First-principles data

HSE06 gives a N–B defect pair (N_{C}–B_{Si}) in 4H-silicon carbide (most stable configuration of each charge state) (remark: not checked against measurements) a lowest eigenvalue of the elastic dipole tensor in charge state 0 (positive for lattice expansion) of -15.1 eV, a second-largest principal component of the elastic dipole tensor for charge state 0 (positive if the defect expands the lattice) of -15.1 eV and a largest principal value of the elastic dipole tensor in charge state 0 (positive for lattice expansion) of -1.1 eV.

HSE06 gives a Zr–N defect pair (Zr_{Al}–N_{O}) in corundum (alumina) (most stable configuration of each charge state) (remark: the supercell may bias an open shell's anisotropy; not checked against measurements) a minimum eigenvalue of the elastic dipole tensor P(q = +1), electron chemical potential at the VBM (positive for a defect that expands the host) of 16.3 eV, an intermediate principal double-force moment of the defect (elastic dipole, positive = expansive), charge +1, Fermi level at the top of the valence band of 19.8 eV and a highest principal component of the elastic dipole tensor, P_max (charge state +1, Fermi level at the valence band maximum, positive for expansion of the host) of 23.8 eV.